Computed values

bare monoclinic HfO2(001), Cl atom (bonded to Ta, and to 2 Hf of the surface) of intact adsorbed TaCl5, coverage 0.95 per nm² by HSE06 ΔSCF on r2SCAN+rVV10 geometries (remark: its lab check passed, but had no case like this; the surface is metastable, as it has a lower form; at best metastable, as a reacted form is lower) => BE(Cl 2p3/2) relative to E_vac of the surface prior to adsorption (single-line experimental calibration) 205.14 eV
clean Ir(111), Cl atom (bonded to W, and to Ir of the surface; Cl-W 2.55 Å, Cl-surface Ir 2.40 Å; one of 2 alike) of intact adsorbed WOCl4, adsorbate coverage of 0.98 per nm² by r2SCAN ΔSCF on r2SCAN+rVV10 geometries (remark: its lab check passed, but had no case like this; partly dissociated, with a bond stretched by over 18%; at best metastable, as a reacted form is lower) => Cl 2p3/2 core-level binding energy relative to EF (calibrated against one experimental peak) 198.18 eV
AlN(10-10) with one NH2 adsorbed at each top-layer Al site and one H at each top-layer N site, Cl atom (bonded to Mo; Cl-Mo 2.31 Å) of intact adsorbed MoO2Cl2, adsorbate coverage of 1.08 per nm² by HSE06 ΔSCF on r2SCAN+rVV10 geometries (remark: its lab check passed, but had no case like this) => BE(Cl 2p3/2) relative to E_vac of the surface prior to adsorption (single-line experimental calibration) 202.68 eV
clean (001) face of TiSi2 in the C54 structure, Cl atom (bonded to W, and to Ti of the surface; one of 4 alike) of intact adsorbed WCl5, adsorbate coverage of 0.64 per nm² by r2SCAN ΔSCF on r2SCAN+rVV10 geometries (remark: its lab check passed, but had no case like this; the thin slab distorts; the surface is metastable, as it has a lower form; at best metastable, as a reacted form is lower) => Cl 2p3/2 core-level binding energy relative to EF (calibrated against one experimental peak) 198.65 eV